## MgCu₂ (P6₃/mmc)
r2SCAN+D3(BJ)-ATM results
density of states within about 0.4 eV of the Fermi level: 0.377 states/eV per atom

## La₂Te₅ (Cmcm), neutral lanthanum self-interstitial, 28-atom host supercell
rMS-RPBEl results
remark: doubtful: the cell, or its vacuum, may be too small for this result
density of states within about 0.4 eV of the Fermi level: 0.272 states/eV per atom

## Sr₃LaFe₄O₁₂ (Im3̄m)
DFT (PBEsol) results
density of states within about 0.4 eV of the Fermi level: 0.305 states/eV per atom
largest spin moment on one atom: 2.735 μB

## MnGaGe (P4/nmm), aluminum-on-gallium substitution, 1 out of 8
DFT (PBEsol) results
density of states within about 0.4 eV of the Fermi level: 0.582 states/eV per atom
spin polarisation near the Fermi level: -40.00 %
net spin moment of the cell: 13.69 μB
largest spin moment on one atom: 1.837 μB

## Hf₄NbC₅ (R3̄m)
r2SCAN+D3(BJ) results
density of states within about 0.4 eV of the Fermi level: 0.194 states/eV per atom

## La2Cu4Ga3Sn (C222)
DFT (PBEsol) results
density of states within about 0.4 eV of the Fermi level: 0.548 states/eV per atom

## La6In2CO (Fm-3m), Cl substituting for C, 1 in 4
AM05 results
density of states within about 0.4 eV of the Fermi level: 0.627 states/eV per atom

## SrNi₆P₂ (P4/mmm)
r2SCAN+rVV10 results
density of states within about 0.4 eV of the Fermi level: 0.975 states/eV per atom
spin polarisation near the Fermi level: -28.74 %
largest spin moment on one atom: 0.788 μB

## K₂IrO₄ (C2/m), neutral iridium-site vacancy, 28-atom host supercell
OFR2 results
density of states within about 0.4 eV of the Fermi level: 0.443 states/eV per atom
spin polarisation near the Fermi level: 48.68 %
net spin moment of the cell: 0.998 μB

## RuIr2Si2 (P-3m1)
DFT (PBEsol) results
density of states within about 0.4 eV of the Fermi level: 0.569 states/eV per atom

## HfSnS₂Te₂ (P3m1), neutral antisite tellurium on the sulfur sublattice (next to 3 Hf), 24-atom host supercell
N12 results
density of states within about 0.4 eV of the Fermi level: 0.264 states/eV per atom

## Ag₅Ge₂O₆ (P3̄1m), neutral silver-site vacancy (10-fold site), 39-atom host supercell
HSE12s results
density of states within about 0.4 eV of the Fermi level: 0.119 states/eV per atom

## Zr₃Al₂ (P4₂/mnm)
vdW-DF2 results
density of states within about 0.4 eV of the Fermi level: 1.055 states/eV per atom

## Ni₄In₃Bi₃ (Pm)
r2SCAN meta-GGA results
density of states within about 0.4 eV of the Fermi level: 0.553 states/eV per atom

## Cu3Au-type TiIr₃, indium-on-titanium substitution, 1 out of 8
AM05 results
density of states within about 0.4 eV of the Fermi level: 0.776 states/eV per atom

## 2H-TaS₂
r2SCAN+rVV10 results
density of states within about 0.4 eV of the Fermi level: 0.611 states/eV per atom

## Fe₁₃Ge₃ (Pm3̄m)
r2SCAN meta-GGA results
density of states within about 0.4 eV of the Fermi level: 0.642 states/eV per atom
spin polarisation near the Fermi level: -44.19 %
largest spin moment on one atom: 2.875 μB

## CaMn₄Al₈ (Immm)
mTASK results
remark: not the ground state; doubtful
density of states within about 0.4 eV of the Fermi level: 0.577 states/eV per atom

## Fe2Co (P-6m2), Pd substituting for Co, 1 in 18
DFT-LDA results
density of states within about 0.4 eV of the Fermi level: 1.728 states/eV per atom
spin polarisation near the Fermi level: -14.02 %
net spin moment of the cell: 109.2 μB
largest spin moment on one atom: 2.339 μB

## V₃Pd₄ (P6/mmm), neutral oxygen interstitial, 28-atom host supercell
DFT (PBEsol) results
density of states within about 0.4 eV of the Fermi level: 0.795 states/eV per atom

## Sr2GaAl7 (P-4m2), neutral Al-on-Ga antisite, 40-atom cell
HSE03 results
density of states within about 0.4 eV of the Fermi level: 0.228 states/eV per atom

## Hf6N2O (P-31m)
r2SCAN meta-GGA results
density of states within about 0.4 eV of the Fermi level: 0.594 states/eV per atom

## LiW15 (R-3m), close pair
DFT (PBEsol) results
density of states within about 0.4 eV of the Fermi level: 0.494 states/eV per atom

## AlB2-type MgB₂
DFT (PBEsol) results
density of states within about 0.4 eV of the Fermi level: 0.215 states/eV per atom

## Mo₃VSe₈ (Pmm2), sulfur-on-selenium substitution (site 2 of 4), with 12.5% sulfur
r2SCAN+rVV10 results
density of states within about 0.4 eV of the Fermi level: 0.328 states/eV per atom

## In2Ga2STe3 (R3m), neutral Te vacancy (next to 6 In), 32-atom cell
DFT (PBEsol) results
density of states within about 0.4 eV of the Fermi level: 0.367 states/eV per atom

## Ca₂CuGa₃Al₄ (C222), indium-on-gallium substitution (5-fold site), 1 out of 9
GAM results
density of states within about 0.4 eV of the Fermi level: 0.318 states/eV per atom

## D0c Pt₃Al, niobium-on-aluminum substitution, with 12.5% niobium
r2SCAN+SOC results
remark: doubtful
density of states within about 0.4 eV of the Fermi level: 0.508 states/eV per atom

## AlB2-type TiB₂, chromium-on-titanium substitution, with 12.5% chromium
r2SCAN meta-GGA results
density of states within about 0.4 eV of the Fermi level: 0.202 states/eV per atom
spin polarisation near the Fermi level: 27.98 %
net spin moment of the cell: 1.745 μB
largest spin moment on one atom: 1.922 μB

## Mo5RuPtAl (Pmm2), Ag substituting for Pt, 1 in 4
r2SCAN meta-GGA results
density of states within about 0.4 eV of the Fermi level: 0.580 states/eV per atom

## TaCoAl₅ (P4/mmm), iridium-on-cobalt substitution, 1 out of 4
DFT-LDA results
density of states within about 0.4 eV of the Fermi level: 0.483 states/eV per atom

## HfZrCS (P3̄m1), neutral antisite sulfur on the carbon sublattice (next to 6 Zr), 32-atom host supercell
HISS results
density of states within about 0.4 eV of the Fermi level: 0.217 states/eV per atom